formula; symmetry; system; experiment; theory; remark; result
ZrSn3S8; R-3m; +1.5% biaxial strain in the (0001) plane, other dimensions held; -; r²SCAN; -; "hole mass (harmonic mean over directions) 1.025 m_e; energy relative to the unstrained cell 3.593 meV/atom; mean in-plane stress, positive in tension 1.550 GPa"
SnC; R3m; -0.75% biaxial strain in the (0001) plane; -; GGA-PBE; -; "hole mass (harmonic mean over directions) 0.190 m_e; energy relative to the unstrained cell 1.787 meV/atom; mean in-plane stress, positive in tension -2.371 GPa"
PbCdS2O6; Pm; under biaxial strain of +1.5% in the (001) plane; -; revPBE; -; hole mass (harmonic mean over directions) 1.520 m_e
HfSi3O8; P2; under biaxial strain of -1.5% in the (001) plane; -; GGA-PBE; doubtful; "hole mass (harmonic mean over directions) 1.814 m_e; energy relative to the unstrained cell 6.904 meV/atom"
6H-SiC; P63mc; -; hole mass 1 m_e (6H); r²SCAN; -; hole mass (harmonic mean over directions) 0.601 m_e
Ti5SiN8; F-43m; +2% biaxial strain in (001), no Poisson relaxation; -; r²SCAN; -; "hole mass (harmonic mean over directions) 0.691 m_e; energy relative to the unstrained cell 13.90 meV/atom; mean in-plane stress, positive in tension 10.73 GPa"
ordered Mg0.5Hg1.5SnSe4; C2; -; -; GGA-PBE; doubtful; hole mass (harmonic mean over directions) 0.183 m_e
ordered Bi2S1.5Te1.5; -; ultrathin sheet, biaxial in-plane strain ε = +0.8%; -; GGA-PBEsol; -; "hole mass (harmonic mean over directions) 0.264 m_e; energy relative to the unstrained cell 0.710 meV/atom; mean in-plane stress, positive in tension 0.626 N/m"
ordered Sc0.6In0.4N; Immm; -; -; mBJ; -; hole mass (harmonic mean over directions) 0.603 m_e
Hf2GeO6; P-3m1; -; -; GGA-PBEsol; -; hole mass (harmonic mean over directions) 0.967 m_e
La2ScAlO6; P4/mmm; under 10 GPa; -; GGA-PBEsol; doubtful; hole mass (harmonic mean over directions) 0.965 m_e
ordered W0.5Mo0.5S0.5Te1.5; P3m1; -2% uniaxial strain parallel to [11-20]; -; mBJ; doubtful; hole mass (harmonic mean over directions) 0.709 m_e
ordered LiAlSi0.5Ge1.5O6; P1; -; -; rSCAN; -; hole mass (harmonic mean over directions) 2.399 m_e
ScH2F; P4/mmm; -; -; revTPSS; -; hole mass (harmonic mean over directions) 0.718 m_e
defect chalcopyrite CdGa2Se4; I-4; -; -; GGA-PBEsol; -; hole mass (harmonic mean over directions) 0.275 m_e
ZrSiO4; Cmmm; under 6 GPa; -; GLLB-SC; -; hole mass (harmonic mean over directions) 2.026 m_e